Computed values

Task: estimate the DFT (r2SCAN) result for CaSiF₆·2H₂O (space group P2₁/c).
Answer: gap slope with pressure 74.8 meV/GPa, calculated gap slope with log volume -3.26 eV, calculated least direct gap slope with log volume -3.13 eV and hydrostatic bulk modulus 43.6 GPa